Task: estimate the r²SCAN result for Tm₃InC [Pm3̄m].
Answer: energy of formation -0.74 eV/atom

Task: estimate the r²SCAN result for Pd₅SbP [P4/mmm].
Answer: energy of formation -0.47 eV/atom

Task: estimate the r²SCAN result for Sc₅SbTe₄ [I4/m].
Answer: energy of formation -1.26 eV/atom

Task: estimate the r²SCAN result for Mn3Si [Pm-3n].
Answer: energy of formation -0.17 eV/atom
Measurements on Mn3Si (Fm-3m) find a formation enthalpy of -136.8 kJ/mol.

Task: estimate the r²SCANh result for CaCd₃O₄ [Cmmm].
Answer: energy of formation -1.75 eV/atom

Task: estimate the r²SCAN result for Ni₂ZrGe [Pnma].
Answer: energy of formation -0.60 eV/atom

Task: estimate the HSE06 result for SrLa₃MgAlO₈ [Amm2].
Answer: energy of formation -3.27 eV/atom

Task: estimate the r²SCAN result for V₈Tc [I4/mmm].
Answer: energy of formation -0.14 eV/atom

Task: estimate the r²SCAN result for Heusler Au2ZrIn [Fm-3m].
Answer: energy of formation -0.52 eV/atom

Q: What does r²SCAN give for Zr3GaC [Cmcm]?
A: The energy of formation is -0.78 eV/atom.

Task: estimate the r²SCAN+rVV10 result for β-Sr₂GeN₂.
Answer: energy of formation -0.87 eV/atom

Task: estimate the r²SCAN result for La6ZnSi2 [Ama2].
Answer: energy of formation -0.47 eV/atom

Q: What does r²SCAN give for Li6BaPt6 [Immm]?
A: The energy of formation is -0.68 eV/atom.

Task: estimate the r²SCAN+rVV10 result for Mg2Ge3O8 [P4332].
Answer: energy of formation -2.24 eV/atom

Q: What does r²SCAN give for RbBa2IrO6 [P21/c]?
A: The energy of formation is -1.86 eV/atom.

Q: What does r²SCAN+U give for Cs₂CoO₃ [Cmce]?
A: The energy of formation is -1.40 eV/atom.